First-principles data

α-cristobalite SiO2(101) with 4.9 single silanols per nm², band of the antisymmetric W-F stretch of F bonded to W (mixed with the motion of the slab's own bonds; the higher in wavenumber of 2 such; 2 modes per cell) at the reacting site after the step O-SiMe3* + WF6 → O-WF5* + SiMe3F (earlier: SiMe3(NMe2) binds at O-H and loses NMe2 as HNMe2), 1.6 nm² cell / DFT-PBEsol (remark: not checked against measurements; the product may have lower forms; less sure, as it couples to atoms that were held) / infrared intensity I⊥ (per cell, field perpendicular to the surface plane): 38 km/mol
otherwise H-terminated Si(001)-2×1, band of the antisymmetric deformation of SiH3 bonded to Ge (2 modes per cell) at the reacting site after the step SiH4(g) → SiH3* + H* (at the two atoms of one dimer (bare Ge and bare Ge)), 2.4 nm² per periodic cell / DFT-PBEsol (remark: not checked against measurements; the product may have lower forms) / infrared intensity I⊥ (per cell, field perpendicular to the surface plane): 1.5 km/mol